According to sX-LDA, Nb2RuIrO8 (Imm2) has a largest local spin magnetic moment μ_spin of 0.917 μB.

According to HSE06, Pb2VO4 (I4/mmm) (fixed Ba2VO4 cell) has a largest local spin magnetic moment μ_spin of 0.848 μB.

According to r2SCAN+rVV10, MoVPt2S8 (P2) (fixed MoVPt2Se8 cell) has a largest local spin magnetic moment μ_spin of 1.416 μB.

At the rev-vdW-DF2 level, MnAsS4 (C2/m) (parallel spin configuration) shows a largest local spin magnetic moment μ_spin of 2.342 μB, a density of states N(E) averaged over approximately EF ± 0.4 eV of 0.306 states/eV per atom and a spin polarization around the Fermi energy of -39.72 %.

According to PBEsol, scheelite-type SmAsO4 ((001)-plane biaxial strain: +0.8%) has a largest local spin magnetic moment μ_spin of 4.969 μB, a strain energy of 1.239 meV/atom and a mean in-plane stress σ∥ (positive = tensile) of 1.974 GPa.

According to LDA, Ca2MnI6 (P-31m) (at 1 GPa) has a largest local spin magnetic moment μ_spin of 4.162 μB, a magnetocrystalline anisotropy energy (positive for an easy axis) of -0.011 meV/atom, a volumetric magnetocrystalline anisotropy Kmc (positive for easy axis, negative for easy plane) of -0.055 MJ/m³ and a M_orb for the most magnetic atomic species of 0.042 μB.

According to MS0, C4H12Br4CuN2 (C2/c) (P = 12 GPa) has a largest local spin magnetic moment μ_spin of 0.504 μB.

According to LDA+U+SOC, NdAuAl (P-62m) (fixed NdCuAl cell) has a largest local spin magnetic moment μ_spin of 3.307 μB and a maximum magnitude of the site-projected orbital moment of 3.165 μB.